{"formula": "Ti4Pt4PbSi3", "sg": "#121", "xc": "AM05", "remark": "doubtful: it includes the strain energy of another functional's geometry", "heat of formation [eV atom⁻¹]": -0.82}
{"formula": "ZnCdSn2P3As", "sg": "#1", "case": "under biaxial strain of +2% in the (001) plane, other dimensions fixed", "xc": "MACE-MPA-0 (machine-learned potential)", "remark": "without LO-TO splitting", "highest Γ-point phonon frequency [cm-1]": 300}
{"formula": "CdSO4 (cadmium sulphate)", "sg": "#31", "case": "constrained to the MgSO4 lattice", "xc": "HSE06+BSE", "RI at 589 nm (incl. excitons)": 1.780}
{"formula": "Ta2NbV2N5", "sg": "#156", "xc": "TM", "volume per atom [Å^3/atom]": 10.0}
{"formula": "HfZr2Se3Te3", "sg": "P3m1", "xc": "MS-PBEl", "remark": "doubtful: it includes the strain energy of another functional's geometry", "heat of formation [eV atom⁻¹]": -1.12}
{"formula": "SrRh2B2N", "sg": "#139", "xc": "DFT (r2SCAN)", "average DOS within approximately ±0.2 eV of the Fermi level [states/eV per atom]": 0.230, "direction-averaged Drude plasma frequency [eV]": 4.701, "Drude ħω_p (ab-plane component) [eV]": 5.533, "c-axis Drude plasma frequency [eV]": 2.251, "mean ρ0 × λ over crystal directions [10⁻¹⁶ Ω m²]": 16.27, "product of resistivity and electron mean free path in the ab plane [10⁻¹⁶ Ω m²]": 11.69}
{"formula": "ZrRuRhGa", "sg": "#216", "xc": "DFT-PBEsol", "heat of formation [eV atom⁻¹]": -0.77}
{"formula": "W3Cr5", "sg": "#123", "xc": "r2SCAN+rVV10", "calculated band gap [eV]": 0.00}